First-principles data

| Crystal | Symmetry | Method | Energy of mixing from TiCo2Al and NbCo2Al in the Fm-3m structure [meV/atom] |
|---|---|---|---|
| tetragonal TiNbCo$_{4}$Al$_{2}$ | P4/mmm, No. 123 | MACE-MPA-0 (machine-learned potential) | -4.734 |